- trigonal Zr(HPO3)2 [P-3m1, trigonal]: r2SCAN+rVV10 O quadrupolar coupling constant CQ (absolute value) 5.38 MHz, O NQR frequency ν_NQR (highest line) 1.61 MHz
- tetragonal Cs2CaYbBi2 [P-4m2, tetragonal]: r2SCAN+rVV10 Ca quadrupolar coupling constant CQ (absolute value) 1.58 MHz, Ca NQR frequency ν_NQR (highest line) 0.339 MHz, principal EFG component Vzz at the Bi site 9.21 ×10²¹ V/m², asymmetry parameter η of the Bi EFG tensor 0.02, Bi quadrupolar coupling constant CQ (absolute value) 94.0 MHz, Bi NQR frequency ν_NQR (highest line) 15.7 MHz